Calculated properties

Compound & Space group & System & Theory & Remark & Total magnetic moment change ΔM upon vacancy formation [μ_B] \\
\hline
MgHgO$_{2}$ & R-3m, rhombohedral & neutral V$_{O}$ center & DFT-r2SCAN & - & 0.00 \\
KAg$_{2}$Te$_{2}$ & P2$_{1}$/m, monoclinic & neutral V$_{Ag}$ center & r2SCAN+rVV10 & - & 0.00 \\
PbInTe$_{2}$ & R-3m, rhombohedral & neutral V$_{In}$ center & r2SCAN+rVV10 & - & 0.00 \\
K2NiF4-type Ba$_{2}$RuO$_{4}$ & - & neutral V$_{O}$ center & DFT-r2SCAN & - & 1.44 \\
Dy$_{4}$Ti$_{3}$SnO$_{14}$ & R-3m, rhombohedral & neutral V$_{O}$ center & DFT-r2SCAN & 4f moments left out & 0.00 \\
Y$_{2}$HfN$_{3}$ & Immm, orthorhombic & neutral V$_{N}$ center & DFT-r2SCAN & - & 0.00 \\
HoAgSe$_{2}$ & P2$_{1}$2$_{1}$2$_{1}$, orthorhombic & neutral V$_{Ag}$ center & r2SCAN+rVV10 & 4f moments left out & 0.00 \\
Ag$_{2}$CdSiTeSe$_{3}$ & Cm, monoclinic & neutral V$_{Te}$ center & r2SCAN+rVV10 & - & 0.00 \\
orthorhombic Ni$_{4}$Nb$_{2}$O$_{9}$ & Pbcn, orthorhombic & neutral V$_{O}$ center & r2SCAN+rVV10 & - & 0.00 \\
Ca$_{3}$IrO$_{6}$ & R-3, rhombohedral & neutral V$_{O}$ center & DFT-r2SCAN & - & 0.14 \\
YBiFe$_{6}$(BO$_{3}$)$_{8}$ & P2, monoclinic & neutral V$_{O}$ center & r2SCAN+U & - & 2 \\
ZrGe$_{2}$O$_{6}$ & Pbcn, orthorhombic & neutral V$_{O}$ center & DFT-r2SCAN & - & 0.00 \\